## loss of one H atom from adsorbed CH₂OH to the surface, forming CHOH* and H*, on Si-terminated MoSi₂(112) in the tetragonal phase
harmonic transition-state theory on r²SCAN+rVV10//rev-vdW-DF2 results
remark: the same calculation in rev-vdW-DF2 missed its lab check on barriers; the surface itself rearranges; the barrier may be too low, as DFT didn't follow the whole path
log10 of the backward rate constant in s⁻¹ (300 °C, per site at unit coverages): 2.2

## elementary step Al(C₂H₅)₃* + TiI₄* → Al(C₂H₅)₃I* + TiI₃* on Al-terminated Al₃Ti(110)
harmonic transition-state theory on optB88-vdW//rev-vdW-DF2 results
remark: the same calculation in rev-vdW-DF2 missed its lab check on barriers; only an estimate, as no saddle converged; a reactant or product has no intact minimum
log10 of the backward rate constant in s⁻¹ (300 °C, per site at unit coverages): 9.0

## the reaction SiO* → O* + Si* on Si-terminated C54-TiSi2(111)
harmonic transition-state theory on RPBE//rev-vdW-DF2 results
remark: the surface itself rearranges
log10 of the backward rate constant in s⁻¹ (300 °C, per site at unit coverages): 8.4

## CH₂NH₂(a) → CHNH₂(a) + H(a) on the Si-terminated (101̄2) face of TaSi₂
harmonic transition-state theory on rev-vdW-DF2 results
remark: this method missed its lab check on barriers; the surface itself rearranges
log10 of the backward rate constant in s⁻¹ (300 °C, per site at unit coverages): 5.4

## elementary step Ru(C₆H₆)(CHD)* → Ru(C₆H₆)* + CHD* over Ru(0001), chd: 1,3-cyclohexadiene
harmonic transition-state theory on RPBE//rev-vdW-DF2 results
remark: the path may rise further; only an estimate, as no saddle converged
log10 of the backward rate constant in s⁻¹ (300 °C, per site at unit coverages): -16.2
log10 of the reaction probability per collision from the gas (300 °C): -20.1

## *AlBr₃ → *AlBr₂ + *Br over Mo(110)
harmonic transition-state theory on RPBE//rev-vdW-DF2 results
remark: the barrier may be too low, as DFT didn't follow the whole path; no saddle, as the path falls straight to the products; a reactant or product has no intact minimum
log10 of the backward rate constant in s⁻¹ (300 °C, per site at unit coverages): 8.2

## reaction Rh(acac)3* → Rh(CH3C(O)CHC(CH2)O)(acac)2* + H* on Rh(111) precovered with 23.5 B per nm², 1.57 nm² cell, acac: acetylacetonate
harmonic transition-state theory on optB88-vdW//rev-vdW-DF2 results
remark: the same calculation in rev-vdW-DF2 missed its lab check on clean surfaces' barriers; the surface itself rearranges; the layer rearranges into a higher form than its reference, and a lower one may exist; the layer has a lower arrangement that the search missed; the search may have missed a lower arrangement of the layer
log10 of the backward rate constant in s⁻¹ (300 °C, per site at unit coverages): -16.6

## reaction Al(acac)(CH3)2* → Al(CH3)2* + acac* on Al-terminated θ-CuAl2(001), acac: acetylacetonate
harmonic transition-state theory on optB88-vdW//rev-vdW-DF2 results
remark: the same calculation in rev-vdW-DF2 missed its lab check on barriers; the surface itself rearranges
log10 of the backward rate constant in s⁻¹ (300 °C, per site at unit coverages): 9.7